Computed values

WC run on Mo3WTi2C6 (P-3m1) finished: calculated electronic band gap = 0.00 eV
HSE06 hybrid DFT run on Sb3Cl14Br (I4/m) finished: calculated electronic band gap = 1.27 eV
TM run on L10 FePt (P4/mmm), +3% shear strain between [110] and [001] finished: calculated electronic band gap = 0.00 eV
HSE06 hybrid DFT run on TlPbBr3 (Pnma) finished: calculated electronic band gap = 3.23 eV
HSE06 hybrid DFT run on Co4Ga3Sn (R-3m) finished: calculated electronic band gap = 0.00 eV
HISS run on NpTe2 (P4/nmm) finished: calculated electronic band gap = 0.00 eV
GFN1-xTB (tight binding) run on B7NP6 (I-4m2), (001)-plane biaxial strain: +3%, cell clamped out of plane finished: calculated electronic band gap = 1.90 eV
PBEsol+DMFT run on VPt3 (Pmmn) finished: calculated electronic band gap = 0.00 eV